Calculations on YRh2Ga (P4/mmm) with r2SCAN yield a ħω_p (intraband, unscreened) of 3.22 eV, a lowest of the three principal unscreened plasma energies of 2.88 eV, a ħω of the lowest plasmon of 15.48 eV, an interband absorption edge of 0.43 eV, an opaque-surface solar absorptance α_sol of 44 % and a luminous transmittance of a 10 nm thick film of 19 %.
With r2SCAN, we obtain for Ni9NdSi2 (I4_1/amd) a ħω_p (intraband, unscreened) of 2.86 eV, a lowest of the three principal unscreened plasma energies of 2.27 eV, a ħω of the lowest plasmon of 15.95 eV, a localized surface plasmon resonance quality factor −ε_1/ε_2 at 633 nm of 0.47, an opaque-surface solar absorptance α_sol of 33 % and a luminous transmittance of a 10 nm thick film of 21 %.
With r2SCAN, we obtain for YPd6P4 (P-6m2) a ħω_p (intraband, unscreened) of 3.02 eV, a lowest of the three principal unscreened plasma energies of 2.58 eV, a ħω of the lowest plasmon of 17.38 eV, a localized surface plasmon resonance quality factor −ε_1/ε_2 at 633 nm of 0.12, an opaque-surface solar absorptance α_sol of 45 % and a luminous transmittance of a 10 nm thick film of 37 %.
With r²SCAN+rVV10, we obtain for TiNb2S6 (C2/m) a ħω_p (intraband, unscreened) of 3.66 eV, a lowest of the three principal unscreened plasma energies of 1.47 eV, a ħω of the lowest plasmon of 8.35 eV, an opaque-surface solar absorptance α_sol of 60 %, a luminous transmittance of a 10 nm thick film of 52 % and a width of the hyperbolic frequency range of 0.27 eV.
Calculations on Cu5Zn (C2/m) with r2SCAN yield a ħω_p (intraband, unscreened) of 8.82 eV, a lowest of the three principal unscreened plasma energies of 8.72 eV, a ħω of the lowest plasmon of 10.50 eV, a localized surface plasmon resonance quality factor −ε_1/ε_2 at 633 nm of 2.6, an opaque-surface solar absorptance α_sol of 17 % and a luminous transmittance of a 10 nm thick film of 45 %.
Calculations on BiAm3 (P6_3/mmc) with r²SCAN+rVV10 yield a ħω_p (intraband, unscreened) of 2.71 eV, a lowest of the three principal unscreened plasma energies of 2.52 eV, a ħω of the lowest plasmon of 11.04 eV, an opaque-surface solar absorptance α_sol of 48 %, a luminous transmittance of a 10 nm thick film of 28 % and a width of the hyperbolic frequency range of 0.00 eV.
Calculations on Rh2PdSi2 (P4/mbm) with r2SCAN yield a ħω_p (intraband, unscreened) of 4.60 eV, a lowest of the three principal unscreened plasma energies of 4.07 eV, a ħω of the lowest plasmon of 21.01 eV, a localized surface plasmon resonance quality factor −ε_1/ε_2 at 633 nm of 0.36, an opaque-surface solar absorptance α_sol of 45 % and a luminous transmittance of a 10 nm thick film of 43 %.
Calculations on PtNiSrSi2 (I-4m2) with r2SCAN yield a ħω_p (intraband, unscreened) of 5.22 eV, a lowest of the three principal unscreened plasma energies of 5.05 eV, a ħω of the lowest plasmon of 15.43 eV, a localized surface plasmon resonance quality factor −ε_1/ε_2 at 633 nm of 0.27, an opaque-surface solar absorptance α_sol of 41 % and a luminous transmittance of a 10 nm thick film of 47 %.